Simulation summary

Hf5MoN6 (space group P-6m2), neutral N vacancy (site 2 of 3), supercell size: 48 atoms, reference: pure elements
functional: PET-OMAD-S (machine-learned potential)
energy of formation: 3.47 eV

InGa3Al3N7 (space group R3m), neutral N vacancy (site 4 of 7), supercell size: 42 atoms, reference: pure elements
functional: SOGGA
remark: doubtful: it includes the strain energy of another functional's geometry
energy of formation: 4.75 eV

ordered Ge0.875Si0.125 (space group Pm), neutral Ge vacancy (site 12 of 14), 64-atom supercell, Ge-rich conditions
functional: LDA
remark: doubtful: it includes the strain energy of another functional's geometry
energy of formation: 2.05 eV

Mg2Cd4SeTe5 (space group Pmm2), neutral Cd vacancy (site 3 of 4), supercell size: 24 atoms, reference: pure elements
functional: LDA
remark: doubtful: it includes the strain energy of another functional's geometry
energy of formation: 3.09 eV

MgHf4Zr5 (space group P4/mmm), neutral N interstitial, 40-atom cell, from the pure elements
functional: MACE-MPA-0 (machine-learned potential)
energy of formation: -3.80 eV

AgZn4 (space group C2/m), neutral Zn-on-Ag antisite, 30-atom supercell, Zn-rich conditions
functional: r²SCAN
energy of formation: 0.34 eV

La2Ni3Ga2 (space group P2_1/m), neutral Ni vacancy (6-fold site), supercell size: 28 atoms, reference: pure elements
functional: r2SCAN+rVV10
energy of formation: 1.03 eV

Pb7S3Se3Te (space group P1), neutral native Te interstitial, supercell size: 28 atoms, reference: pure elements
functional: HSE
energy of formation: 2.18 eV

ordered ZnS0.4Se0.2Te0.4 (space group R3m), neutral S vacancy (site 2 of 2), supercell size: 40 atoms, reference: pure elements
functional: MS-PBEl
remark: doubtful: it includes the strain energy of another functional's geometry
energy of formation: 3.53 eV

Al3BN2P2 (space group P-4m2), neutral B vacancy, supercell size: 64 atoms, reference: pure elements
functional: HSE
remark: doubtful: it includes the strain energy of another functional's geometry
energy of formation: 3.36 eV

Pd7Ni (space group Fm-3m), neutral H interstitial, 32-atom supercell, Ni-rich conditions
functional: MACE-MPA-0 (machine-learned potential)
energy of formation: -0.24 eV

Bi4Sb2SeTe8, neutral Bi vacancy (next to 2 Se and 4 Te) in a sheet, supercell size: 30 atoms, reference: pure elements
functional: r²SCAN
remark: doubtful: the cell, or its vacuum, may be too small for this result
energy of formation: 1.95 eV

TiIrSi (space group Pnma), neutral Ti vacancy, supercell size: 24 atoms, reference: pure elements
functional: HSE
remark: doubtful: it includes the strain energy of another functional's geometry
energy of formation: 3.32 eV

SrTeO4 (space group I4_1/a), neutral native O interstitial, supercell size: 24 atoms, reference: pure elements
functional: GGA-PBEsol
energy of formation: 1.36 eV

LaY2AlC (space group P4/mmm), neutral Al-on-La antisite, 40-atom cell, from the pure elements
functional: GGA-PBEsol
energy of formation: 0.99 eV

MgIrRhAl (space group F-43m), neutral Mg vacancy, supercell size: 32 atoms, reference: pure elements
functional: PET-MAD-S 1.6 (machine-learned potential)
energy of formation: 3.01 eV

Ti2Co3Al3 (space group P4mm), neutral Co vacancy (next to 2 Al, 6 Co and 4 Ti), supercell size: 32 atoms, reference: pure elements
functional: GGA-PBEsol
energy of formation: 1.57 eV

CaMgZn2Al2 (space group P-3m1), neutral Zn vacancy, 36-atom cell, from the pure elements
functional: PET-OMAD-S (machine-learned potential)
energy of formation: 1.11 eV

CaRh6As4 (space group P-6m2), neutral H interstitial, 33-atom cell, from the pure elements
functional: PET-OMat-S (machine-learned potential)
energy of formation: 0.62 eV

BaCuN (space group P-1), neutral H interstitial, supercell size: 36 atoms, reference: pure elements
functional: r²SCAN
energy of formation: 0.21 eV

CsAuTe2Se (space group C2/c), neutral Te vacancy, supercell size: 40 atoms, reference: pure elements
functional: r²SCAN
energy of formation: 0.40 eV

ScMnRuSi2 (space group I-4m2), neutral Mn-on-Sc antisite, supercell size: 25 atoms, reference: pure elements
functional: MACE-MPA-0 (machine-learned potential)
energy of formation: 2.88 eV

ordered Mg0.5Hg0.5Se (space group P1), neutral Se vacancy (site 2 of 4), supercell size: 32 atoms, reference: pure elements
functional: GGA-PBEsol
energy of formation: 1.49 eV

SrAg3Ga2 (space group P6/mmm), neutral native Sr interstitial, supercell size: 36 atoms, reference: pure elements
functional: GGA-PBEsol
energy of formation: 1.95 eV

Ti3PtSi4 (space group Pm), neutral Si vacancy (site 3 of 4), supercell size: 32 atoms, reference: pure elements
functional: GGA-PBEsol
energy of formation: 1.05 eV

NbMoS2Se2 (space group Imm2), neutral Se vacancy (next to 3 Mo), supercell size: 24 atoms, reference: pure elements
functional: rVV10
energy of formation: 2.91 eV

CuInGa4O8 (space group F-43m), neutral In-on-Ga antisite, supercell size: 28 atoms, reference: pure elements
functional: GGA-PBEsol
energy of formation: 1.22 eV

TiAl2 (space group Pmmn), neutral H interstitial, 24-atom cell, Al-rich
functional: LDA
remark: doubtful: it includes the strain energy of another functional's geometry
energy of formation: -0.90 eV

ordered PtGe0.5Si0.5 (space group Pmc2_1), neutral Pt vacancy (site 2 of 4), supercell size: 32 atoms, reference: pure elements
functional: optPBE-vdW
remark: doubtful: it includes the strain energy of another functional's geometry
energy of formation: 0.80 eV

IrCuB (space group Fdd2), neutral Ir-on-B antisite, 24-atom cell, from the pure elements
functional: r²SCAN
remark: doubtful: it includes the strain energy of another functional's geometry
energy of formation: 4.86 eV

Sb3Se4 (space group R-3m), neutral Se vacancy (6-fold site), 49-atom supercell, Se-rich conditions
functional: rVV10
energy of formation: -0.35 eV

CoCN2 (space group P63/mmc), neutral Co vacancy, 32-atom cell, from the pure elements
functional: GGA-PBEsol
energy of formation: -0.48 eV